DFT results

single gas-phase pair of neutral K atoms, lowest state found, E(AB) − E(A) − E(B); scalar-relativistic Hartree-Fock (remark: not checked against measurements); interaction energy at a separation of 0.5 Å: 849.6 eV; interaction energy at a separation of 0.6 Å: 523.9 eV; interaction energy at a separation of 0.7 Å: 346.4 eV; interaction energy at a separation of 0.8 Å: 225.1 eV; interaction energy at a separation of 0.9 Å: 148.4 eV; interaction energy at a separation of 1 Å: 102.1 eV
pair of neutral S and Te atoms in vacuum, lowest state found, E(AB) − E(A) − E(B); scalar-relativistic r²SCAN (remark: not checked against measurements; the basis may hold a barely bound electron too tightly); interaction energy at a separation of 0.4 Å: 2797.0 eV
an isolated pair of neutral O and Hg atoms, lowest electronic state found, relative to the separate atoms; scalar-relativistic MP2 (remark: not checked against measurements); interaction energy at a separation of 1.1 Å: 40.75 eV; interaction energy at a separation of 1.2 Å: 23.78 eV; interaction energy at a separation of 1.3 Å: 13.31 eV; interaction energy at a separation of 1.4 Å: 6.965 eV; interaction energy at a separation of 1.5 Å: 3.240 eV; interaction energy at a separation of 1.6 Å: 1.158 eV
an isolated pair of neutral Pt and Bi atoms, lowest electronic state found, relative to the separate atoms; scalar-relativistic ωB97M-V (remark: not checked against measurements; lacks spin-orbit coupling, which matters here); interaction energy at a separation of 1.2 Å: 165.6 eV; interaction energy at a separation of 1.3 Å: 107.7 eV; interaction energy at a separation of 1.4 Å: 69.20 eV; interaction energy at a separation of 1.5 Å: 43.89 eV; interaction energy at a separation of 1.6 Å: 26.88 eV; interaction energy at a separation of 1.8 Å: 8.513 eV
pair of neutral Ba and Pb atoms in vacuum, lowest state found, E(AB) − E(A) − E(B); scalar-relativistic PBE0 (remark: not checked against measurements; lacks spin-orbit coupling, which matters here); interaction energy at a separation of 2 Å: 8.633 eV; interaction energy at a separation of 2.2 Å: 3.531 eV; interaction energy at a separation of 2.4 Å: 1.095 eV; interaction energy at a separation of 2.6 Å: -0.142 eV; interaction energy at a separation of 2.8 Å: -0.874 eV
pair of neutral Ar and Ge atoms in vacuum, lowest state found, E(AB) − E(A) − E(B); scalar-relativistic PBE0 (remark: not checked against measurements); interaction energy at a separation of 1.8 Å: 4.171 eV; interaction energy at a separation of 2 Å: 1.886 eV; interaction energy at a separation of 2.2 Å: 0.814 eV; interaction energy at a separation of 2.4 Å: 0.315 eV; interaction energy at a separation of 2.6 Å: 0.092 eV; interaction energy at a separation of 2.8 Å: 0.001 eV
pair of neutral Si and V atoms in vacuum, lowest state found, E(AB) − E(A) − E(B); scalar-relativistic MP2 (remark: not checked against measurements); interaction energy at a separation of 0.15 Å: 11082.1 eV; interaction energy at a separation of 0.2 Å: 6336.5 eV; interaction energy at a separation of 0.25 Å: 4023.1 eV; interaction energy at a separation of 0.3 Å: 2738.1 eV; interaction energy at a separation of 0.35 Å: 1862.5 eV; interaction energy at a separation of 0.4 Å: 1300.8 eV
an isolated pair of neutral Pd and Ir atoms, lowest electronic state found, relative to the separate atoms; scalar-relativistic Hartree-Fock (remark: not checked against measurements); interaction energy at a separation of 0.9 Å: 420.8 eV; interaction energy at a separation of 1 Å: 255.0 eV
pair of neutral Rh and Ag atoms in vacuum, lowest state found, E(AB) − E(A) − E(B); scalar-relativistic MP2 (remark: not checked against measurements); interaction energy at a separation of 0.4 Å: 5738.2 eV; interaction energy at a separation of 0.5 Å: 3031.2 eV; interaction energy at a separation of 0.6 Å: 1730.4 eV; interaction energy at a separation of 0.7 Å: 993.9 eV; interaction energy at a separation of 0.8 Å: 573.8 eV; interaction energy at a separation of 0.9 Å: 344.1 eV
pair of neutral Ca and Co atoms in vacuum, lowest state found, E(AB) − E(A) − E(B); scalar-relativistic MP2 (remark: not checked against measurements); interaction energy at a separation of 0.2 Å: 10133.4 eV; interaction energy at a separation of 0.25 Å: 6271.0 eV; interaction energy at a separation of 0.3 Å: 4025.0 eV; interaction energy at a separation of 0.35 Å: 2696.2 eV; interaction energy at a separation of 0.4 Å: 1887.3 eV; interaction energy at a separation of 0.45 Å: 1374.6 eV
an isolated pair of neutral Nb and La atoms, lowest electronic state found, relative to the separate atoms; scalar-relativistic MP2 (remark: not checked against measurements; less sure, as one determinant describes the pair poorly); interaction energy at a separation of 2 Å: -2.644 eV; interaction energy at a separation of 2.2 Å: -3.292 eV
pair of neutral Li and Sr atoms in vacuum, lowest state found, E(AB) − E(A) − E(B); scalar-relativistic Hartree-Fock (remark: not checked against measurements); interaction energy at a separation of 0.8 Å: 77.87 eV; interaction energy at a separation of 0.9 Å: 54.40 eV; interaction energy at a separation of 1 Å: 38.39 eV; interaction energy at a separation of 1.1 Å: 27.21 eV; interaction energy at a separation of 1.2 Å: 19.42 eV; interaction energy at a separation of 1.3 Å: 14.06 eV
pair of neutral Ca and Xe atoms in vacuum, lowest state found, E(AB) − E(A) − E(B); scalar-relativistic r²SCAN (remark: not checked against measurements); interaction energy at a separation of 3.25 Å: 0.279 eV; interaction energy at a separation of 3.5 Å: 0.173 eV; interaction energy at a separation of 3.75 Å: 0.107 eV; interaction energy at a separation of 4 Å: 0.063 eV; interaction energy at a separation of 4.4 Å: 0.021 eV
pair of neutral Cr and Co atoms in vacuum, lowest state found, E(AB) − E(A) − E(B); scalar-relativistic MP2 (remark: not checked against measurements); interaction energy at a separation of 0.6 Å: 550.8 eV; interaction energy at a separation of 0.7 Å: 296.4 eV; interaction energy at a separation of 0.8 Å: 167.7 eV; interaction energy at a separation of 0.9 Å: 96.11 eV; interaction energy at a separation of 1 Å: 53.12 eV
an isolated pair of neutral Ru and Au atoms, lowest electronic state found, relative to the separate atoms; scalar-relativistic ωB97M-V (remark: not checked against measurements); interaction energy at a separation of 1.5 Å: 26.87 eV; interaction energy at a separation of 1.6 Å: 16.90 eV; interaction energy at a separation of 1.8 Å: 5.911 eV; interaction energy at a separation of 2 Å: 0.918 eV; interaction energy at a separation of 2.2 Å: -1.265 eV; interaction energy at a separation of 2.4 Å: -2.025 eV
an isolated pair of neutral Mo and Lu atoms, lowest electronic state found, relative to the separate atoms; scalar-relativistic Hartree-Fock (remark: not checked against measurements); interaction energy at a separation of 0.8 Å: 589.9 eV; interaction energy at a separation of 0.9 Å: 354.3 eV; interaction energy at a separation of 1 Å: 215.5 eV; interaction energy at a separation of 1.1 Å: 134.1 eV; interaction energy at a separation of 1.2 Å: 85.49 eV; interaction energy at a separation of 1.3 Å: 55.54 eV